Relaxed structures from a DFT study of an Al vacancy near the interface of SiO2 on the polar faces of Al0.25Ga0.75N

They can include metastable forms and reference structures, such as a clean host or a free molecule. Learned potentials proposed many of the starting structures, and made any amorphous part.

A periodic cell (Al19Ga59H6N75O73Si33, charge +1, net moment 4 μB), relaxed in HSE06:
265
Lattice="11.4786 0 0 -0.4415 11.4701 0 0.8757 -0.6175 24.9292" pbc="T T T"
N 2.305 8.836 0.449
N 8.492 7.175 0.484
N 4.626 11.068 0.583
N 9.4 4.155 0.686
N 6.243 4.891 0.745
N 3.295 5.72 0.729
N 0.161 6.447 0.715
N 5.428 7.933 0.68
N 1.034 3.391 0.841
N 10.75 9.566 0.833
N 1.886 0.425 0.867
N 10.372 1.135 0.931
N 7.223 1.906 0.873
N 7.784 10.321 0.851
N 4.139 2.693 0.95
Ga 8.03 5.407 1.244
Ga 1.922 7.037 1.247
Ga 10.286 7.718 1.211
Ga 4.105 9.304 1.191
Al 1.047 10.075 1.245
Ga 6.794 0.085 1.342
Ga 3.749 0.848 1.305
Ga 11.152 4.691 1.32
Ga 7.221 8.512 1.297
Ga 9.012 2.391 1.401
Ga 2.788 3.965 1.407
Al 5.029 6.176 1.36
Al 9.486 10.857 1.43
Al 0.591 1.656 1.452
Ga 5.91 3.173 1.501
N 8.038 5.452 3.242
N 10.266 7.731 3.194
N 4.12 9.233 3.194
N 1.092 9.996 3.17
N 6.778 0.093 3.298
N 3.728 0.856 3.286
N 0.626 1.649 3.32
N 8.974 2.405 3.349
N 2.805 3.996 3.345
N 11.169 4.684 3.269
N 5.014 6.227 3.263
N 1.969 7.023 3.281
N 7.16 8.488 3.254
N 9.446 10.798 3.308
N 5.908 3.211 3.417
Al 3.268 5.752 3.846
Ga 0.155 6.485 3.81
Al 2.39 8.789 3.805
Ga 10.783 9.505 3.841
Ga 1.95 0.333 3.859
Ga 10.325 1.126 3.918
Ga 4.122 2.657 3.938
Ga 1.031 3.44 3.933
Ga 9.391 4.208 3.912
Al 6.322 4.98 3.914
Ga 8.511 7.226 3.882
Al 5.426 7.994 3.851
Ga 7.661 10.278 3.903
Ga 4.58 11.025 3.904
Ga 7.21 1.876 3.96
N 3.438 5.573 5.743
N 2.486 9.047 5.708
N 1.939 0.354 5.815
N 6.338 4.972 5.818
N 11.36 6.364 5.752
N 8.502 7.25 5.845
N 5.418 8.027 5.779
N 10.774 9.515 5.803
N 10.321 1.112 5.86
N 7.19 1.842 5.9
N 4.119 2.639 5.886
N 0.998 3.44 5.875
N 9.427 4.195 5.867
N 7.626 10.312 5.87
N 4.618 11.025 5.878
Ga 9.428 10.788 6.444
Al 6.779 0.097 6.483
Ga 3.704 0.833 6.476
Ga 0.612 1.617 6.472
Ga 8.973 2.381 6.455
Ga 5.9 3.186 6.487
Ga 2.768 3.908 6.485
Al 11.156 4.619 6.477
Ga 8.09 5.461 6.516
Ga 5.072 6.267 6.539
Ga 10.253 7.789 6.479
Ga 7.178 8.519 6.497
Al 4.215 9.285 6.475
Ga 1.014 10.072 6.475
N 11.185 4.645 8.346
N 6.768 0.103 8.38
N 3.678 0.875 8.432
N 0.656 1.571 8.416
N 8.982 2.373 8.374
N 5.871 3.224 8.444
N 2.814 3.904 8.407
N 10.276 7.774 8.414
N 4.192 9.227 8.372
N 1.067 10.092 8.424
N 9.448 10.759 8.382
N 8.045 5.44 8.47
N 5.075 6.243 8.516
N 7.135 8.48 8.463
N 1.929 6.938 8.621
Al 4.129 2.659 8.95
Ga 0.068 6.436 8.948
Ga 2.399 8.797 8.929
Ga 10.314 1.092 8.977
Ga 7.213 1.903 9.027
Ga 9.409 4.148 9.026
Ga 7.668 10.281 9.007
Ga 4.573 11.047 9.038
Al 1.965 0.37 9.061
Ga 1.037 3.375 9.059
Al 6.338 4.94 9.15
Ga 3.328 5.63 9.089
Ga 8.507 7.237 9.114
Ga 10.781 9.539 9.101
Al 5.433 8.006 9.176
N 4.096 2.719 10.782
N 10.308 1.108 10.876
N 9.44 4.096 10.931
N 0.158 6.477 10.872
N 2.37 8.689 10.863
N 7.706 10.286 10.921
N 2.005 0.383 11.006
N 7.262 1.909 10.973
N 0.998 3.298 10.994
N 8.542 7.239 11.048
N 4.54 11.018 11.018
N 6.326 4.925 11.105
N 3.223 5.701 11.057
N 10.838 9.578 11.091
Al 1.89 6.943 11.162
N 5.351 8.073 11.155
Ga 6.806 0.106 11.523
Ga 3.817 0.997 11.521
Ga 11.2 4.651 11.537
Al 0.554 1.524 11.564
Al 9.03 2.358 11.555
Ga 5.83 3.073 11.586
Ga 1.188 10.052 11.607
Ga 9.44 10.83 11.566
Ga 2.756 3.869 11.674
Ga 8.171 5.401 11.67
Ga 10.333 7.741 11.75
Ga 7.228 8.541 11.692
Al 3.954 9.333 11.67
Ga 4.993 6.21 11.829
O 5.071 1.98 13.033
O 2.671 9.736 13.107
O 11.716 0.915 13.169
O 9.333 2.125 13.24
H 2.797 3.741 13.194
O 6.942 -0.078 13.288
O 11.395 5.157 13.257
H 10.561 7.838 13.266
O 8.713 5.251 13.376
O 7.537 8.914 13.453
O 4.996 6.047 13.646
O 9.083 11.035 13.722
Si 10.307 1.071 13.957
Si 7.498 10.403 14.043
Si 10.094 5.237 14.197
Si 5.205 2.271 14.649
O 3.275 7.695 14.624
Si 2.998 9.273 14.691
O 6.381 3.409 14.772
O 4.381 10.05 14.909
Si 4.137 6.356 14.976
O 3.733 2.713 15.146
O 10.179 3.991 15.21
O 2.997 5.222 15.23
O 10.096 6.547 15.178
O 10.642 1.451 15.485
O 5.613 1.011 15.555
O 6.912 10.468 15.558
O 1.163 3.224 15.688
Si 2.692 3.746 15.825
O 1.876 9.541 15.818
O 7.751 5.586 15.883
Si 5.368 10.913 15.856
Si 11.078 2.944 16.013
Si 7.12 4.074 16.066
O 5.03 6.579 16.345
Si 8.943 6.661 16.29
O 8.637 8.256 16.522
O 10.915 9.646 16.645
O 8.14 3.016 16.733
O 5.923 4.271 17.141
Si 0.96 9.388 17.166
O 4.881 10.569 17.346
O 2.981 3.793 17.388
Si 9.469 9.384 17.352
O 10.622 3.049 17.572
O 8.608 10.733 17.626
Si 5.582 5.761 17.671
O 9.457 6.166 17.742
O 1.075 7.933 17.912
Si 9.067 2.961 18.072
O 1.423 10.534 18.234
O 6.915 6.271 18.491
O 4.386 5.629 18.737
Si 3.125 4.608 18.752
O 9.876 8.908 18.849
Si 5.369 -0.458 18.9
O 8.872 1.581 18.862
Si 8.423 5.768 18.923
Si 8.469 0.032 18.953
O 1.82 5.537 18.972
O 4.488 0.891 19.11
O 8.578 4.157 19.065
O 6.897 -0.08 19.162
Si 1.378 7.061 19.273
Si 1.679 -0.379 19.759
O 3.377 3.426 19.808
O 4.443 9.731 19.787
O 2.103 1.165 19.968
O 2.606 7.802 20.012
Si 3.582 1.85 20.07
Si 9.949 9.84 20.181
O 11.186 10.866 20.184
O 8.902 6.487 20.282
O 11.574 6.892 20.269
O 8.655 10.784 20.263
Si 3.264 9.101 20.706
O 2.133 10.25 20.805
Si 10.18 7.126 21.045
O 10.032 8.716 21.319
O 4.343 1.896 21.492
O 5.8 -0.241 22.085
O 3.638 8.663 22.234
Si 5.249 1.169 22.585
O 10.098 6.465 22.557
O 5.36 4.205 23.238
O 6.144 8.642 23.165
O 11.482 4.285 23.3
O 1.562 7.315 23.259
O 6.436 1.949 23.372
O 10.207 1.921 23.387
O 8.786 4.111 23.391
O 2.762 4.706 23.358
O 7.399 6.256 23.391
O 1.552 0.874 23.508
Si 2.709 8.379 23.545
Ga 6.03 10.383 23.513
O 8.213 -0.56 23.588
O 4.678 6.62 23.55
O 8.726 8.328 23.581
O 10.342 10.344 23.64
O 4.135 0.659 23.73
Ga 7.024 3.719 23.716
Ga 1.199 5.574 23.674
Si 8.955 6.742 23.669
O 2.022 9.862 23.701
Si 10.211 3.464 23.797
Si 4.211 5.085 23.848
Si 6.156 7.239 23.831
Ga 11.284 0.591 23.872
Si 2.728 -0.049 24.036
Si 8.869 9.853 24.009
H 1.936 2.748 24.746
H 11.56 9.054 24.744
H 8.061 1.26 24.779
H 5.12 2.108 24.867

A periodic cell (Al19Ga59H6N75O73Si33, net moment 3 μB), relaxed in HSE06:
265
Lattice="11.4786 0 0 -0.4415 11.4701 0 0.8757 -0.6175 24.9292" pbc="T T T"
N 2.302 8.836 0.44
N 8.491 7.176 0.48
N 4.625 11.067 0.575
N 9.398 4.154 0.675
N 6.242 4.891 0.735
N 3.294 5.719 0.718
N 0.16 6.446 0.704
N 5.427 7.933 0.671
N 1.033 3.391 0.831
N 10.749 9.567 0.823
N 7.783 10.322 0.841
N 1.883 0.424 0.857
N 10.37 1.135 0.92
N 7.222 1.905 0.863
N 4.138 2.693 0.941
Ga 8.029 5.407 1.242
Ga 1.92 7.035 1.245
Ga 10.286 7.719 1.21
Ga 4.104 9.303 1.189
Al 1.045 10.075 1.244
Ga 6.793 0.086 1.341
Ga 3.746 0.847 1.302
Ga 11.151 4.691 1.316
Ga 7.22 8.513 1.296
Al 0.589 1.656 1.447
Ga 9.01 2.391 1.398
Ga 2.787 3.965 1.403
Al 5.028 6.175 1.355
Al 9.485 10.858 1.426
Ga 5.909 3.172 1.495
N 8.036 5.451 3.232
N 10.265 7.73 3.185
N 7.159 8.488 3.245
N 4.118 9.232 3.184
N 1.09 9.995 3.161
N 6.776 0.092 3.29
N 3.727 0.855 3.275
N 0.624 1.648 3.31
N 8.972 2.405 3.339
N 2.804 3.996 3.336
N 11.167 4.684 3.258
N 5.012 6.225 3.253
N 1.968 7.022 3.267
N 9.443 10.798 3.299
N 5.907 3.209 3.405
Al 3.266 5.751 3.847
Ga 0.155 6.485 3.811
Al 5.425 7.992 3.849
Al 2.388 8.787 3.803
Ga 10.78 9.505 3.841
Ga 1.948 0.333 3.859
Ga 10.322 1.126 3.919
Ga 4.121 2.655 3.937
Ga 1.028 3.44 3.93
Ga 9.39 4.208 3.912
Al 6.321 4.979 3.913
Ga 8.509 7.225 3.882
Ga 7.659 10.277 3.905
Ga 4.578 11.025 3.903
Ga 7.209 1.876 3.96
N 3.438 5.57 5.736
N 11.357 6.364 5.742
N 2.485 9.048 5.697
N 1.936 0.355 5.806
N 6.34 4.968 5.808
N 8.499 7.248 5.835
N 5.418 8.026 5.765
N 10.769 9.515 5.791
N 10.318 1.112 5.853
N 7.19 1.84 5.894
N 4.119 2.634 5.874
N 0.995 3.439 5.862
N 9.425 4.194 5.858
N 7.624 10.312 5.863
N 4.618 11.024 5.867
Ga 9.425 10.787 6.447
Al 6.777 0.096 6.484
Ga 3.702 0.831 6.478
Ga 0.61 1.619 6.473
Ga 8.972 2.383 6.459
Ga 5.897 3.185 6.49
Ga 2.767 3.906 6.481
Al 11.157 4.621 6.477
Ga 8.089 5.459 6.52
Ga 5.071 6.265 6.537
Ga 10.252 7.786 6.479
Ga 7.175 8.516 6.501
Al 4.213 9.281 6.47
Ga 1.012 10.069 6.471
N 11.178 4.638 8.335
N 6.765 0.103 8.376
N 3.676 0.868 8.428
N 0.65 1.571 8.409
N 8.978 2.374 8.373
N 5.869 3.221 8.439
N 2.815 3.883 8.389
N 10.265 7.773 8.399
N 4.199 9.229 8.354
N 1.058 10.093 8.405
N 9.442 10.76 8.379
N 8.045 5.435 8.466
N 5.089 6.24 8.496
N 7.134 8.479 8.458
N 1.934 6.927 8.757
Ga 0.082 6.439 8.938
Ga 2.394 8.772 8.897
Ga 10.311 1.093 8.98
Ga 7.211 1.902 9.03
Al 4.126 2.655 8.952
Ga 9.414 4.151 9.035
Ga 3.321 5.632 9.04
Ga 7.662 10.279 9.009
Ga 4.569 11.035 9.039
Al 1.956 0.364 9.052
Ga 1.036 3.382 9.056
Ga 8.508 7.234 9.119
Ga 10.779 9.529 9.093
Al 6.335 4.941 9.153
Al 5.426 8.003 9.172
N 4.092 2.712 10.782
Al 1.888 6.955 10.817
N 2.376 8.748 10.84
N 10.302 1.11 10.877
N 9.432 4.097 10.937
N 11.581 6.478 10.874
N 7.697 10.288 10.921
N 1.986 0.389 10.995
N 7.259 1.909 10.972
N 0.991 3.311 10.986
N 3.234 5.689 11.026
N 8.525 7.237 11.049
N 4.54 11.022 11.018
N 6.319 4.924 11.105
N 5.343 8.076 11.145
N 10.828 9.574 11.078
Ga 6.797 0.11 11.524
Ga 3.797 0.99 11.491
Ga 11.202 4.687 11.537
Al 0.551 1.543 11.559
Al 9.026 2.364 11.556
Ga 5.822 3.077 11.585
Ga 1.182 10.04 11.565
Ga 9.437 10.824 11.55
Ga 2.751 3.902 11.667
Ga 8.161 5.401 11.675
Ga 7.215 8.534 11.689
Al 3.934 9.331 11.672
Ga 4.952 6.208 11.815
Ga 10.342 7.718 11.756
O 5.094 2.003 13.046
O 2.718 9.727 13.134
O 11.718 0.946 13.17
O 9.319 2.128 13.246
H 2.784 3.694 13.182
O 6.946 -0.066 13.292
O 11.369 5.093 13.286
H 10.473 7.872 13.278
O 8.684 5.244 13.392
O 7.524 8.921 13.452
O 4.993 6.078 13.645
O 9.091 11.038 13.718
Si 10.305 1.079 13.951
Si 7.506 10.411 14.034
Si 10.07 5.217 14.205
Si 5.214 2.277 14.657
O 3.286 7.702 14.727
Si 3.019 9.279 14.71
O 6.381 3.42 14.81
Si 4.151 6.357 14.987
O 4.401 10.052 14.955
O 3.736 2.698 15.163
O 3.017 5.214 15.24
O 10.085 6.535 15.186
O 10.145 3.992 15.254
O 10.639 1.451 15.484
O 5.631 1.021 15.569
O 6.943 10.484 15.559
O 1.159 3.232 15.694
Si 2.694 3.741 15.822
O 1.877 9.572 15.823
O 7.755 5.571 15.931
Si 5.4 10.925 15.867
Si 11.074 2.942 16.016
Si 7.128 4.057 16.105
Si 8.95 6.652 16.308
O 5.063 6.547 16.357
O 8.639 8.249 16.546
O 10.908 9.659 16.662
O 8.143 2.989 16.769
O 5.944 4.246 17.199
Si 0.961 9.403 17.161
O 2.978 3.787 17.392
Si 9.466 9.383 17.369
O 4.943 10.585 17.37
O 10.637 3.03 17.586
Si 5.598 5.746 17.691
O 8.594 10.724 17.662
O 9.472 6.169 17.763
O 1.075 7.947 17.914
Si 9.086 2.949 18.094
O 1.423 10.544 18.239
O 6.925 6.261 18.524
Si 3.127 4.611 18.747
O 4.39 5.628 18.748
Si 5.388 -0.443 18.919
O 8.901 1.576 18.901
Si 8.438 5.762 18.939
O 9.883 8.907 18.865
Si 8.475 0.033 18.99
O 1.825 5.546 18.963
O 4.486 0.896 19.112
O 8.604 4.152 19.085
O 6.904 -0.049 19.225
Si 1.385 7.07 19.265
Si 1.683 -0.373 19.762
O 3.372 3.433 19.813
O 4.452 9.739 19.793
O 2.104 1.172 19.976
O 2.614 7.81 20.006
Si 3.582 1.857 20.071
Si 9.961 9.837 20.196
O 11.191 10.871 20.195
O 8.916 6.485 20.299
O 11.588 6.891 20.272
O 8.664 10.773 20.294
Si 3.27 9.106 20.706
O 2.14 10.256 20.805
Si 10.198 7.124 21.053
O 10.059 8.713 21.332
O 4.349 1.902 21.49
O 5.795 -0.245 22.086
O 3.64 8.662 22.233
Si 5.25 1.169 22.583
O 10.112 6.465 22.567
O 5.359 4.201 23.23
O 1.562 7.315 23.248
O 6.148 8.641 23.155
O 11.485 4.28 23.289
O 2.763 4.71 23.345
O 6.44 1.948 23.365
O 10.209 1.921 23.373
O 8.786 4.106 23.377
O 7.404 6.257 23.384
O 1.55 0.874 23.495
O 4.684 6.617 23.539
Si 2.707 8.38 23.542
Ga 6.028 10.379 23.514
O 8.211 -0.561 23.576
O 8.728 8.33 23.571
O 10.34 10.347 23.628
O 4.131 0.663 23.723
Ga 7.025 3.719 23.713
Ga 1.197 5.575 23.669
Si 8.959 6.745 23.669
O 2.02 9.864 23.687
Si 10.211 3.463 23.788
Si 4.212 5.085 23.841
Si 6.159 7.239 23.825
Ga 11.283 0.592 23.866
Si 2.725 -0.048 24.029
Si 8.868 9.855 24.002
H 1.935 2.748 24.737
H 11.559 9.053 24.735
H 8.059 1.258 24.769
H 5.117 2.108 24.859

A periodic cell (Al19Ga59H6N75O73Si33, net moment 1 μB), relaxed in HSE06:
265
Lattice="11.4786 0 0 -0.4415 11.4701 0 0.8757 -0.6175 24.9292" pbc="T T T"
N 2.302 8.836 0.44
N 8.49 7.176 0.48
N 4.625 11.066 0.575
N 9.398 4.154 0.675
N 6.242 4.89 0.735
N 3.294 5.719 0.717
N 0.159 6.446 0.703
N 5.427 7.932 0.671
N 1.032 3.39 0.831
N 10.748 9.566 0.823
N 7.782 10.322 0.841
N 1.882 0.424 0.857
N 10.37 1.135 0.92
N 7.222 1.905 0.863
N 4.137 2.692 0.941
Ga 8.029 5.406 1.243
Ga 1.92 7.035 1.244
Ga 10.286 7.718 1.21
Ga 4.103 9.303 1.189
Al 1.044 10.075 1.243
Ga 6.792 0.086 1.341
Ga 3.746 0.847 1.302
Ga 11.15 4.69 1.315
Ga 7.22 8.513 1.297
Al 0.589 1.656 1.448
Ga 9.009 2.391 1.398
Ga 2.786 3.964 1.402
Al 5.027 6.175 1.355
Al 9.484 10.858 1.426
Ga 5.909 3.171 1.495
N 8.036 5.451 3.231
N 10.264 7.73 3.185
N 7.158 8.488 3.245
N 4.118 9.232 3.183
N 1.09 9.995 3.16
N 6.775 0.092 3.29
N 3.726 0.855 3.274
N 0.623 1.648 3.31
N 8.972 2.405 3.339
N 2.803 3.996 3.335
N 11.167 4.684 3.258
N 5.012 6.225 3.253
N 1.968 7.022 3.266
N 9.442 10.798 3.299
N 5.907 3.209 3.405
Al 3.265 5.751 3.846
Ga 0.154 6.485 3.809
Al 5.425 7.992 3.849
Al 2.388 8.787 3.8
Ga 10.779 9.504 3.84
Ga 1.947 0.332 3.858
Ga 10.322 1.126 3.919
Ga 4.121 2.655 3.936
Ga 1.028 3.439 3.93
Ga 9.389 4.207 3.912
Al 6.321 4.978 3.913
Ga 8.508 7.224 3.881
Ga 7.659 10.277 3.905
Ga 4.578 11.025 3.903
Ga 7.208 1.875 3.961
N 3.437 5.572 5.735
N 11.357 6.364 5.741
N 2.484 9.046 5.695
N 1.936 0.354 5.805
N 6.339 4.968 5.807
N 8.498 7.248 5.834
N 5.417 8.026 5.764
N 10.768 9.514 5.791
N 10.318 1.112 5.853
N 7.189 1.84 5.894
N 4.119 2.635 5.873
N 0.994 3.439 5.862
N 9.425 4.194 5.858
N 7.623 10.311 5.863
N 4.616 11.024 5.867
Ga 9.425 10.787 6.447
Al 6.776 0.095 6.484
Ga 3.702 0.831 6.478
Ga 0.61 1.618 6.473
Ga 8.971 2.383 6.459
Ga 5.897 3.185 6.49
Ga 2.766 3.906 6.482
Al 11.156 4.621 6.478
Ga 8.088 5.459 6.52
Ga 5.072 6.266 6.537
Ga 10.251 7.786 6.479
Ga 7.174 8.516 6.5
Al 4.213 9.281 6.471
Ga 1.01 10.068 6.471
N 11.177 4.637 8.334
N 6.764 0.103 8.375
N 3.675 0.868 8.427
N 0.65 1.571 8.409
N 8.977 2.374 8.373
N 5.868 3.221 8.439
N 2.815 3.883 8.389
N 10.265 7.773 8.399
N 4.198 9.228 8.353
N 1.058 10.092 8.404
N 9.441 10.76 8.378
N 8.044 5.435 8.465
N 5.089 6.24 8.496
N 7.133 8.479 8.458
N 1.933 6.926 8.764
Ga 0.081 6.439 8.94
Ga 2.393 8.77 8.898
Ga 10.311 1.093 8.979
Ga 7.21 1.902 9.03
Al 4.125 2.655 8.952
Ga 9.413 4.15 9.036
Ga 3.32 5.632 9.042
Ga 7.662 10.278 9.009
Ga 4.568 11.034 9.039
Al 1.955 0.363 9.052
Ga 1.035 3.382 9.056
Ga 8.508 7.233 9.119
Ga 10.778 9.529 9.092
Al 6.334 4.941 9.153
Al 5.425 8.003 9.171
N 4.092 2.712 10.782
Al 1.887 6.955 10.814
N 2.376 8.749 10.842
N 10.302 1.111 10.877
N 9.431 4.097 10.937
N 11.579 6.478 10.875
N 7.696 10.287 10.92
N 1.986 0.389 10.994
N 7.258 1.909 10.971
N 0.99 3.311 10.985
N 3.233 5.688 11.029
N 8.523 7.236 11.049
N 4.539 11.022 11.018
N 6.318 4.924 11.105
N 5.341 8.076 11.145
N 10.826 9.574 11.076
Ga 6.797 0.11 11.524
Ga 3.796 0.99 11.491
Ga 11.201 4.687 11.538
Ga 9.437 10.823 11.55
Al 0.55 1.543 11.558
Al 9.025 2.364 11.556
Ga 5.822 3.077 11.585
Ga 1.181 10.04 11.563
Ga 2.75 3.901 11.668
Ga 8.16 5.401 11.675
Ga 7.213 8.534 11.688
Al 3.934 9.331 11.672
Ga 4.952 6.208 11.815
Ga 10.34 7.718 11.756
O 5.094 2.004 13.047
O 2.72 9.727 13.136
O 11.717 0.945 13.17
O 9.318 2.128 13.245
H 2.781 3.688 13.182
O 6.946 -0.066 13.292
O 11.37 5.091 13.287
H 10.468 7.875 13.278
O 8.684 5.245 13.393
O 7.523 8.921 13.451
O 4.995 6.078 13.645
O 9.09 11.037 13.717
Si 10.305 1.079 13.95
Si 7.506 10.411 14.034
Si 10.071 5.216 14.206
Si 5.215 2.276 14.658
O 3.287 7.702 14.727
Si 3.021 9.278 14.71
O 6.381 3.42 14.811
Si 4.152 6.356 14.987
O 4.404 10.05 14.957
O 3.737 2.696 15.166
O 3.018 5.213 15.237
O 10.087 6.533 15.188
O 10.145 3.99 15.254
O 10.64 1.45 15.484
O 5.633 1.02 15.569
O 6.945 10.484 15.559
O 1.159 3.232 15.694
Si 2.695 3.741 15.822
O 1.879 9.572 15.824
O 7.756 5.57 15.932
Si 5.401 10.925 15.867
Si 11.074 2.941 16.016
Si 7.129 4.057 16.106
Si 8.951 6.651 16.309
O 5.063 6.546 16.357
O 8.641 8.247 16.547
O 10.91 9.657 16.662
O 8.144 2.989 16.77
O 5.945 4.245 17.2
Si 0.963 9.402 17.162
O 2.978 3.79 17.392
Si 9.468 9.382 17.37
O 4.944 10.585 17.371
O 10.638 3.029 17.586
Si 5.599 5.746 17.692
O 8.597 10.723 17.662
O 9.474 6.168 17.765
O 1.077 7.946 17.915
Si 9.087 2.949 18.095
O 1.424 10.543 18.24
O 6.926 6.261 18.525
Si 3.128 4.612 18.748
O 4.391 5.629 18.749
Si 5.39 -0.445 18.92
O 8.903 1.575 18.902
Si 8.439 5.762 18.94
O 9.885 8.907 18.866
Si 8.477 0.032 18.99
O 1.827 5.546 18.967
O 4.489 0.895 19.115
O 8.605 4.152 19.086
O 6.907 -0.05 19.224
Si 1.386 7.069 19.268
Si 1.684 -0.373 19.762
O 3.376 3.432 19.812
O 4.455 9.737 19.794
O 2.104 1.173 19.974
O 2.614 7.811 20.009
Si 3.583 1.857 20.071
Si 9.963 9.837 20.197
O 11.194 10.87 20.197
O 8.917 6.484 20.3
O 11.588 6.89 20.273
O 8.666 10.772 20.295
Si 3.272 9.107 20.707
O 2.144 10.259 20.806
Si 10.198 7.123 21.054
O 10.06 8.712 21.333
O 4.347 1.902 21.492
O 5.795 -0.244 22.086
O 3.641 8.664 22.234
Si 5.248 1.168 22.583
O 10.113 6.465 22.568
O 5.361 4.204 23.228
O 1.564 7.313 23.247
O 6.149 8.64 23.155
O 11.485 4.279 23.289
O 2.763 4.709 23.345
O 6.437 1.948 23.367
O 10.209 1.92 23.373
O 8.785 4.105 23.375
O 7.404 6.257 23.384
O 1.55 0.873 23.495
O 4.683 6.618 23.539
Si 2.707 8.379 23.543
Ga 6.027 10.379 23.514
O 8.211 -0.561 23.576
O 8.728 8.33 23.571
O 10.339 10.347 23.628
O 4.13 0.66 23.723
Ga 7.025 3.719 23.713
Ga 1.198 5.573 23.669
Si 8.959 6.746 23.669
O 2.018 9.862 23.688
Si 10.211 3.462 23.788
Si 4.213 5.084 23.841
Si 6.159 7.238 23.825
Ga 11.283 0.591 23.867
Si 2.724 -0.05 24.029
Si 8.867 9.855 24.002
H 1.934 2.747 24.737
H 11.557 9.053 24.735
H 8.059 1.258 24.769
H 5.117 2.108 24.858
